Computed values

Formula & Space group & Case & Functional & Remark & Result \\
\hline
Ba1 Ge2 Ni4 Sr1(10-11) surface & P-6m2, No. 187 & outermost layer Ni, subsurface Ni and Sr & r2SCAN & - & work function 3.3 eV \\
Al4 Cd1 S1 Sb4 & R3m, No. 160 & substitutional F impurity at the S site & r2SCAN+rVV10 with HSE06 band edges & - & (-1/+1) thermodynamic transition level above the valence band edge 0.79 eV; (-1/+1) thermodynamic transition level below the conduction band edge 0.55 eV \\
Al5 La2 Pd3(010) surface & Ibam, No. 72 & outermost layer Al, subsurface LaPd & r2SCAN & - & work function 3.8 eV \\
Ca3AsN & Pnma & As vacancy & r2SCAN with HSE06 band edges & further charges may be stable & zero-phonon line for electron capture in charge state +2 1.21 eV; Franck–Condon relaxation energy on electron trapping by the +2 charge state 0.38 eV; average phonon energy ⟨ħω⟩ for electron trapping at a defect of charge +2 37 meV; lower bound on the Huang–Rhys factor S for electron capture in charge state +2 10.2; classical barrier height E$_{b}$ for radiationless electron capture at defect charge +2 0.45 eV; PL peak position for radiative electron capture by the +2 charge state 0.82 eV \\
Cu1 Ga2 Ti1(001) surface & P4/mmm, No. 123 & outermost layer TiCu, subsurface 2 Ga and, on the other side, outermost layer 2 Ga, subsurface TiCu & r2SCAN & - & average surface energy of the two slab faces 2.13 J m⁻²; mean tensile surface stress averaged over in-plane directions 1.9 N/m \\
C1 N4 Zr5(10-110) surface & R-3m, No. 166 & outermost layer C1 N4 Zr5, subsurface C1 N4 Zr5 & r2SCAN & - & mean tensile surface stress (τ$_{11}$ + τ$_{22}$)/2 3.5 N/m \\
Ba$_{2}$SmNbO$_{6}$ (barium samarium niobate) & Fm-3m, No. 225 & (111)-oriented surface, outermost layer a half layer of Sm, subsurface Ba, from the bulk band edges & HSE06 & 4f levels left out & EA -0.7 eV \\
Ga1 Ru1 Sr2 & R3m, No. 160 & - & r2SCAN+rVV10 & - & magnetization M 0.0 μ_B/atom \\